orthorhombic Pt5NiCu6 (Immm, no. 71); PBEsol; formation energy -0.1 eV per atom